Calculated properties

| Compound | Case | Method | Remark | Minimum segregation energy over all sites, referenced to an interstitial site in bulk Al3Sc (negative = attractive) [eV] |
|---|---|---|---|---|
| interstitial B at the coincidence interface of Al3Sc(111) with Si-terminated 3C-SiC(111) | 1 solute per 1.16 nm², 4:13 surface unit cell match, twist angle 13.9°, SiC strain 4.1% and 4.1% | DFT-r2SCAN | not checked against measurements; an idealized interface, with no sites tried inside the SiC | -1.08 |